First-principles data

According to RPBE, diffusion of Co-site Ru via Co vacancies in hcp Co (path: the lowest for long-range travel) (remark: a rival form or path lies close; this method missed its lab check) has a migration barrier at a hydrostatic volume change of -1.5% of 0.861 eV, a migration barrier at a hydrostatic volume change of +1.5% of 0.793 eV, a migration barrier at -2% biaxial strain in the (001) plane of 0.871 eV, a migration barrier at +2% biaxial strain in the (001) plane of 0.764 eV, a migration barrier at -1% strain under uniaxial stress along [100] in the most favourable orientation of 0.790 eV and a migration barrier at +1% strain under uniaxial stress along [100] in the most favourable orientation of 0.793 eV.
According to PBEsol, the band of the C-H stretch of CH bonded to three C (mixed with the motion of the slab's own bonds; 16 modes per cell) on H-terminated diamond(111) (one H per surface C atom) (cell area 0.9 nm²) has a harmonic wavenumber (intensity-weighted mean) of 2877 cm-1.